Calculated properties

MACE-MPA-0 (machine-learned potential) gives CSi (space group P4$_{2}$/mnm) (+0.8% biaxial strain parallel to (001)) an energy relative to the unstrained structure of 1.974 meV/atom and a ⟨σ$_{∥}$⟩ (tension positive) of 3.555 GPa. r2SCAN+D4 gives Ca6Se3S2 (space group C2/m) (remark: doubtful) a hole conductivity effective mass (directional harmonic mean) of 1.960 mₑ.